First-principles data

## Pt3TeS2Se3 (Cm), -3% uniaxial strain along [010]
r²SCAN+D3(BJ) results
lattice constant a: 12.54 Å
lattice constant b: 3.609 Å
lattice constant c: 8.562 Å
density: 8.818 g/cm³
mean distance to the nearest neighbour: 2.467 Å
shortest distance from S to its first shell of neighbours: 2.390 Å

## stannite-type CdCu2GeTe4, at 0.5 GPa
r2SCAN meta-GGA results
lattice constant a: 6.163 Å
lattice constant c: 11.96 Å
density: 6.015 g/cm³
mean distance to the nearest neighbour: 2.605 Å
shortest distance from Cd to its first shell of neighbours: 2.830 Å
longest distance from Cd to its first shell of neighbours: 2.830 Å
observed: CdCu2GeTe4 (tetragonal, I-42m) at ambient pressure: a = 6.114 Å (XRD), density = 6.05 g/cm³

## intermetallic HfRu2In (Fm-3m, No. 225)
r2SCAN meta-GGA results
lattice constant a: 6.422 Å
density: 12.42 g/cm³
mean distance to the nearest neighbour: 2.781 Å

## ScNi2Si2 (I4/mmm)
r2SCAN meta-GGA results
lattice constant a: 3.797 Å
lattice constant c: 9.514 Å
density: 5.292 g/cm³
mean distance to the nearest neighbour: 2.389 Å
observed: a = 3.806, c = 9.579 Å (tetragonal)